Compound & Symmetry & Case & Theory & Remark & Result \\
\hline
In-Zn-O in the amorphous phase (In:Zn at. ratio 1:1) & - & In atom (bonded to 5 O; to 4 O without the defect; 3.93 Å from the defect) at an O vacancy holding one H (charge -1; as H on metal; the missing O was bonded to 2 In and 1 Zn; nearest metals In at 1.9 Å, Zn at 2.1 Å, In at 2.2 Å, In at 3.2 Å and Zn at 3.6 Å) & LAK on r2SCAN geometries & such values missed their lab check, which had only other elements; a learned potential made the glass; the structure isn't a minimum in HSE06; it may ionize in a larger cell; metals trap two of the electrons, and in HSE06 such forms are almost never as stable as charge +1 & ¹¹⁵In quadrupolar coupling constant C_Q -301 MHz \\
the reaction IrCl(CO)3(g) + 1/2 H2(g) → Ir(s) + 3 CO(g) + HCl(g) & - & - & rev-vdW-DF2 & this method missed its lab check, putting depositions too far uphill & electronic reaction energy ΔE$_{r}$ 1.93 eV; reaction free energy at 200 °C with each gas at 1 bar 0.15 eV; reaction free energy at 300 °C with each gas at 1 bar -0.19 eV; reaction free energy at 400 °C with each gas at 1 bar -0.52 eV \\
reaction AcOH(g) + e⁻ → HOCO⁻(g) + CH$_{3}$(g) & - & parent molecule: acetic acid & ωB97M-V//ωB97X-D3(BJ) & not checked against measurements & thermodynamic threshold (T = 0 K) 2.58 eV \\
the gas-phase dissociation SnMe3(OAc)⁺ → SnMe2(OAc) + CH3⁺ & - & - & ωB97M-V//ωB97X-D3(BJ) & not checked against measurements & ΔE of dissociation at 0 K 4.37 eV \\
a-Al$_{2}$O$_{3}$ with an OH site density of 7.2 sites/nm² & - & reaction SnCl4 → SnCl3* + Cl*, 1.11 nm² cell, gas at 10 Pa & transition-state theory on rev-vdW-DF2//r2SCAN+rVV10 & this method missed its lab check on sticking probabilities; one patch of a glass that a learned potential made; other bonds change too; the product can fall back, so it assumes a further step that takes 1 s; the slab has a lower form; with estimated vibrations & log10(net TOF / s⁻¹) at 150 °C, without competing reactions -5.8; log10(net TOF / s⁻¹) at 250 °C, without competing reactions -7.4; log10(net TOF / s⁻¹) at 350 °C, without competing reactions -8.7; log10(net TOF / s⁻¹) at 450 °C, without competing reactions -9.6 \\
Σ17 (223)[1-10] symmetric tilt grain boundary in bcc Ta & - & - & DFT (r2SCAN) & this method missed its lab check; may depend on the cell's size & GBE 1.184 J/m²; excess volume per unit interface area 0.08 Å \\
aqueous conversion of [Ta(C4H2O4)(OH)3(H2O)] (octahedral, singlet, ligand bound by 2 carboxyl O) to [Ta(C4H2O4)(OH)3(H2O)2] (octahedral, singlet, ligand bound by 1 carboxyl O) & - & balanced by liquid water; ligand, in any protonation state: maleate & ωB97M-V/SMD//B3LYP-D4 with no outer waters & not checked against measurements & standard Gibbs energy change at 25 °C 18.8 kJ/mol \\
diamond cubic Si & #227 & sulfur on a lattice site (S$_\text{Si}$), in its lowest form at each charge & DD-r2SCAN & - & defect relaxation volume for q = 0 -1.1 Å3; formation energy sensitivity to equibiaxial tensile strain in the (001) plane for the defect with charge 0, ∂E$_{form}$/∂ε 9 meV/%; dE_f/dε (uniaxial stress ∥ [110], tensile ε > 0, q = 0) 4 meV/% \\